dimerized Si(100) (2×1) with a single Br chemisorbed on every dimer atom, one impact of a neutral 25 eV Ar atom, incident along the normal, on a line that passes 0.93 Å from Br 2.1 Å above the top and 0.70 Å from Si at the top, slab at 0 K, at the moment of the greatest force on the projectile
functional: r2SCAN+rVV10 on r2SCAN geometries
remark: not checked against measurements; one trajectory, not a mean
E_pot relative to the resting slab plus the isolated projectile: 13.03 eV

intermediate of the gas-phase ligand exchange Cu(Me-amd) + BH3 → CuH + BH2N(C(CH3)(NCH3))(CH3), singlet, with both the old and the new bonds; Me-amd: N,N'-dimethylacetamidinate
functional: ωB97M-V//ωB97X-D3(BJ)
remark: not checked against measurements
ΔH(298 K) relative to separated reactants: -262.7 kJ/mol

crystalline HfF₄ [C2/c], etch reaction HfF4(s) + 2 HBr(g) → HfF2Br2(g) + 2 HF(g)
functional: RPBE//r2SCAN+rVV10
remark: only r2SCAN+rVV10 has a lab check's verdict
total reaction energy per atom removed: 0.93 eV

zirconium silicide (ZrSi₂) [Cmcm], r2SCAN structure, axes c < a < b
functional: PBEsol + Boltzmann transport with a constant mean free path
remark: the same calculation in r2SCAN missed its lab check; a component's sign depends on the scattering that is assumed; so anisotropic that a polycrystal's value can lie far from the mean
ordinary Hall effect (OHE) coefficient in a weak a-axis magnetic field at 295 K (negative for electrons): -17.5 ×10⁻¹⁰ m³/C
ordinary low-field Hall coefficient RH for B ∥ b at 295 K (negative for electrons): -5.41 ×10⁻¹⁰ m³/C
ordinary part of the weak-field Hall coefficient at 295 K for H//c (RH < 0 if electron-like): -18.7 ×10⁻¹⁰ m³/C
ordinary Hall coefficient R0 in the weak-field limit at 295 K, averaged over directions (negative for electron-like carriers): -13.9 ×10⁻¹⁰ m³/C

aqueous cleavage of the In-O bond of In(OH)2(H2O)-OZn(OH)(H2O)2 (a cluster model of an oxide of In, Ga, Zn or Sn, such as IGZO or ITO) by HF with H3O⁺, 3 further explicit waters, etchant at 1 mol/L, its parts already together, a path on which the metal first binds the new group
functional: ωB97M-V/C-PCM//B3LYP-D4
remark: this method missed its lab check; the change with temperature is unreliable; the metal has fewer neighbors than in many solids, so may react far more easily than its film; the metal may hold too few waters; ωB97M-V's barriers on metals are below measured ones; forms with a further bridge, which can be much lower, were left out
common logarithm of the transition-state theory (TST) rate per bond per second with 1 molar pre-associated etchant at 80 °C: 4.9

Ru [P63/mmc], V on Ru's site at the coherent twin boundary on (10-11)
functional: r²SCAN
remark: not checked against measurements; the reference site may not be converged
E_seg at the tighter in-plane site of the fault, negative for binding: -0.171 eV

dissociation step *CH₃C(C)CH → *CH₃CC + *CH on the (110) facet of CoAl terminated by both Al and Co
functional: harmonic transition-state theory on optB88-vdW//rev-vdW-DF2
remark: the same calculation in rev-vdW-DF2 missed its lab check on barriers
base-10 logarithm of the forward reaction rate constant in s⁻¹ at 200 °C: 5.6
base-10 logarithm of the forward reaction rate constant in s⁻¹ at 300 °C: 6.9
base-10 logarithm of the forward reaction rate constant in s⁻¹ at 400 °C: 7.8
log10 of the reverse rate constant in s⁻¹ at 300 °C, per site at unit coverages: 2.2

gas-phase reaction SiH3OCH(CH2N(CH3)2)(CH3) → Hdmap + SiH2, Hdmap: 1-dimethylamino-2-propanol
functional: RPBE//PBE0-D3(BJ)
remark: the same calculation in ωB97M-V missed its lab check on main-group barriers; the saddle lies below the separated products
ΔH‡(298 K), single step: 237.5 kJ/mol

rock salt AlN with Mg on 8.33% of the cation sites and Si on 8.33% of the cation sites, stress-free, one quasi-random Al40Mg4Si4N48 cell
functional: r2SCAN+rVV10
effective coordination number (ECN) of N: 5.9
mean interatomic distance from N to its bonded neighbors: 2.014 Å

CH₃C(O)O(a) → CH₂C(O)O(a) + H(a) on the Mo(110) facet
functional: RPBE//rev-vdW-DF2
remark: not checked against measurements
ΔE_rxn (species adsorbed separately): -0.08 eV

α-quartz SiO2 [P3221], B on Si's site next to C on O's site, charge 0, spin 1/2, about C1 symmetry, nucleus: O with 1 C at 1.38 Å and 1 Si at 1.63 Å, 1.38 Å from the atom with the most spin
functional: DD-PBE0 on HSE06 geometries
¹⁷O isotropic hyperfine coupling constant: -19.1 MHz
uniaxial hyperfine constant b of the oxygen-17 nucleus (A∥ = a + 2b): -20.7 MHz
oxygen-17 quadrupole coupling constant (QCC): -9.87 MHz
net spin within the atom's Voronoi cell: 0.108 electrons

WC [P-6m2], Ag migration by the interstitial mechanism
functional: r²SCAN
QTAIM (Bader) net atomic charge of Ag at the saddle point: -0.22 e
Ag magnetic moment at the saddle point: 0.0 Bohr magnetons
relaxation volume at the saddle point: 21.3 Å³
closest Ag-C contact in the saddle-point configuration: 1.98 Å
closest Ag-W contact in the saddle-point configuration: 2.28 Å